crystal  functional  remark  enthalpy of reaction at 298 K [kJ mol⁻¹]
gas-phase reaction between SiCl(CH₃)₃ and atomic Br yielding SiCl(CH₂)(CH₃)₂ and HBr by abstraction  PW6B95-D3(BJ)//ωB97X-D3(BJ)  -  62.0
NiClI + HI → NiI₂ + HCl (gas-phase protonolysis)  CCSD(T)//ωB97X-D3(BJ)  the same calculation in ωB97M-V missed its lab check on transition metals' reaction enthalpies  -21.3